Simulation summary

We ran DFT-r2SCAN on the (114) surface of D022 TaPt3 (I4/mmm) and found that its surface energy is 2.30 J/m².
We ran DFT-HSE06 on Sn2SrBaGe2Sb2As2 (P42) and found that its energy of formation is -0.48 eV per atom.
When Ga2BeGeN4 (Pmn21) is calculated with DFT-HSE06, the theoretical band gap is 4.05 eV.
We ran DFT-r2SCAN on the (110) surface of Zn5Be3Te8 (P-4) and found that its surface energy is 0.35 J/m².
When Zn2TeS (Cm) is calculated with the Bethe-Salpeter equation for an X-ray absorption spectrum (on r2SCAN's bands) (remark: at one of S's 2 sites), the cross-section at the first peak of the S K edge by the Bethe-Salpeter equation is 0.29 Mb.
We ran isotropic Eliashberg theory in r2SCAN on Al4CoSi (I4/mcm) (spin-orbit: if heavy) and found that its superconducting temperature by isotropic Eliashberg theory is 1.9 K.
When Ga2NiLi (Fm-3m) is calculated with DFT-r2SCAN, the bulk modulus is 108 GPa.
We ran DFT-r2SCAN on the (11-1) surface of Ni3Rh8 (C2/m) and found that its work function is 4.66 eV.
When GeBr2 (P42/mnm) is calculated with DFT-HSE06, the theoretical least direct gap is 2.61 eV, the theoretical band gap with spin-orbit coupling is 2.00 eV, the density is 4.18 g/cm³ and the energy above competing phases is 83 meV/atom.
We ran r2SCANh on W4Zn4Na2SiO16F6 (C2/m) and found that its theoretical least direct gap is 4.51 eV, its theoretical band gap with spin-orbit coupling is 4.37 eV, its density is 6.44 g/cm³ and its energy above competing phases is 36 meV/atom.
When Cu3AsO3 (I-43d) is calculated with r2SCAN+U, the volume is 14.5 Å³ per atom.
We ran DFT-r2SCAN on Sn3Zn6P8 (P-4m2) and found that its net moment is 0.00 μB per atom.
We ran r2SCAN+rVV10 on CuBi2I7 (P1) and found that its theoretical band gap is 1.43 eV.
When ThCu2P2 (P-3m1) is calculated with DFT-r2SCAN, the bulk modulus is 117 GPa.
When Al3Ga3Os6Ru3GeSi8 (P-1) is calculated with DFT-PBEsol, the volume is 14.2 Å³ per atom.
We ran DFT-r2SCAN on SnZn2SiN4 (Pmn21) and found that its net moment is 0.00 μB per atom.
When Bi2O2Se (I4/mmm) is calculated with DFT-HSE06, the theoretical band gap is 1.10 eV.
When Be2Si8C9 (P-4m2) is calculated with DFT-r2SCAN, the reflectance at 58.4 nm by TDDFT is 44.9 %, the reflectance at 30.4 nm by TDDFT is 0.82 %, the depth of absorption at 58.4 nm by TDDFT is 9.7 nm and the depth of absorption at 30.4 nm by TDDFT is 50.2 nm.
We ran DFT-r2SCAN on PbMoNb6Zr2 (P4/mmm) and found that its volume is 19.5 Å³ per atom.
When Hf2CN (R-3m) is calculated with G₀W₀@r2SCAN, the lifetime of electrons at 2 eV by G0W0 is 9.5 fs, the inelastic mean free path of electrons at 2 eV by G0W0 is 9.5 nm, the inelastic mean free path of electrons at 5 eV by G0W0 is 1.5 nm, the lifetime of holes at 2 eV by G0W0 is 21.6 fs and the inelastic mean free path of holes at 2 eV by G0W0 is 14.5 nm.
We ran DFT-HSE06 on Al2MgSiAs4 (I-42m) and found that its theoretical band gap is 2.00 eV.
When TiHf5Ba2Ra4O18 (P-3m1) is calculated with DFT-r2SCAN, the density is 9.16 g/cm³, the energy above competing phases is 9 meV/atom and the cohesive energy is 6.80 eV/atom.
When Nd2MgO3 (Immm) (spin-orbit: if heavy) is calculated with anisotropic Eliashberg theory in r2SCAN, the superconducting temperature by anisotropic Eliashberg theory in r2SCAN, with any correction for spin-orbit coupling is 0.0 K.
We ran HSE06, on the structure from r2SCAN on Ti2Ta3V3O16 (P1) and found that its electronic permittivity is 5.30.